Calculations on the reaction Si-H + H2S → Si-SH + H2 of one molecule with one Si-H bond in hydrogenated amorphous silicon carbon nitride (SiCN:H) with 39 at.% H (model composition Si36N22C28H54) (at one 1.49 Å bond picked as typical, with the attacked Si bonded to H at 1.49, N at 1.73, N at 1.78 and C at 1.95 Å, and the leaving H to 1 Si, before the molecule comes) with r2SCAN+rVV10 (remark: the glass is a bond-switching model) yield a q_Bader(attacked Si) of 2.88 e and a Bader charge of the leaving hydrogen of -0.68 e. With r2SCAN+rVV10, we obtain for the reaction Si-CH3 + HBr → Si-Br + CH4 of one molecule with one Si-CH3 bond in organosilicate glass (SiCOH) with CH3/Si = 2/3 (Si27C18O45H54 model) (after reaction at a single typical site (originally: bond length 1.83 Å, attacked Si with 3 O and 1 C neighbors, departing C with 3 H and 1 Si at 109°, 110° and 113° to the bond)) (remark: the glass is a bond-switching model) a q_Bader(attacked Si) of 3.15 e and a Bader charge of the bromine from the molecule of -0.70 e. Calculations on the reaction Si-OH + NH3 → Si-NH2 + H2O of one molecule with one Si-OH bond in amorphous SiO2 with one OH group to six Si (modelled as Si36O75H6) (at one 1.61 Å bond picked as typical, with the attacked Si bonded to 4 O, and the leaving O to 1 H and 1 Si at an angle of 119° to the bond, with the molecule beside it, before it reacts) with r2SCAN+rVV10 (remark: the glass is a bond-switching model) yield a q_Bader(attacked Si) of 3.25 e, a Bader charge of the leaving oxygen of -1.45 e, a Bader charge of the nitrogen from the molecule of -1.26 e and a Bader charge on the transferred H atom of 0.45 e. Calculations on the reaction Si-C + H2O → Si-OH + H-C of one molecule with one Si-C bond in Si40C44H60 model of a-SiC:H at 42 at% H (at one 1.88 Å bond picked as typical, with the attacked Si bonded to 4 C, and the leaving C to 2 H and 2 Si at angles of 107°, 108° and 111° to the bond, before the molecule comes) with r2SCAN+rVV10 (remark: the glass is a bond-switching model) yield a q_Bader(attacked Si) of 2.72 e and a Bader charge of the leaving carbon of -1.46 e. With r2SCAN+rVV10, we obtain for the reaction Si-O + H2O → Si-OH + H-O of one molecule with one Si-O bond in amorphous SiOCN with 11% H (modelled as Si40O40N18C10H14) (at one 1.63 Å bond picked as typical, with the attacked Si bonded to 2 O, 1 N and 1 C, and the leaving O to 2 Si at an angle of 126° to the bond, before the molecule comes) (remark: the glass is a bond-switching model) a q_Bader(attacked Si) of 3.05 e and a Bader charge of the leaving oxygen of -1.64 e. Calculations on the reaction Si-N + NH3 → Si-NH2 + H-N of one molecule with one Si-N bond in amorphous SiN:H network in which H makes up 20% of the atoms (Si44N62H26 cell) (precursor complex for attack at the Si of one SiN4 unit, on a typical 1.72 Å bond whose leaving N is shared by 3 Si at 123° and 147° to it) with r2SCAN+rVV10 (remark: the glass is a bond-switching model) yield a q_Bader(attacked Si) of 3.11 e, a Bader charge of the leaving nitrogen of -2.32 e, a Bader charge of the nitrogen from the molecule of -1.26 e and a Bader charge on the transferred H atom of 0.41 e. Calculations on the reaction Si-O + H2O → Si-OH + H-O of one molecule with one Si-O bond in amorphous SiO2 (at one 1.63 Å bond picked for a low transition state, with the attacked Si bonded to 4 O, and the leaving O to 2 Si at an angle of 117° to the bond, before the molecule comes) with r2SCAN+rVV10 (remark: a learned potential made the glass) yield a q_Bader(attacked Si) of 3.25 e and a Bader charge of the leaving oxygen of -1.62 e.